Computed values

Compound  Symmetry  Case  Theory  Density of states within about 0.4 eV of the Fermi level [states/eV per atom]
niobium sulfide (Nb5S2)  P-1  neutral v_{Nb} center (4-fold site), simulation box of 28 atoms  WC  0.749